Computed values

compound & case & theory & remark & core-level Hf 4f7/2 binding energy (from the vacuum level of the adsorbate-free surface, calibrated to one measured line) [eV] \\
\hline
(001)-oriented monoclinic HfO₂ after surface hydroxylation (7.6 × 10¹⁴ OH/cm² in bridging sites) & surface Hf atom (bonded to 6 O, and to Cl of the adsorbate; 1.1 Å below the adsorbate-free surface's top heavy atom; one of 2 alike) beside reacted AlCl3 (split into AlCl2 (on Hf and O) and Cl (on Hf)), coverage 0.95 per nm² & r2SCAN ΔSCF on r2SCAN+rVV10 geometries & its lab check passed, but had no case like this; its calibration, in a metal, may not carry over; other products may be lower; less sure for a transition metal in a compound & 21.35 \\